Simulation summary

r2SCAN predicts that Ga3Ni5Ba [Cmmm] has a density of 7.42 g cm⁻³, an E_coh of 4.05 eV atom⁻¹ and an electronic DOS g(EF) of 0.599 per eV per atom.